Computed values

compound & space group & theory & remark & result \\
\hline
tetragonal Sr$_2$MnO$_3$Cl & P4/nmm & hybrid DFT (HSE06) & doubtful & calculated bandgap energy 0.72 eV \\
A15 Mo$_3$Ge & - & WC & - & N(E) within ~0.4 eV of E$_F$ 0.516 states/eV per atom \\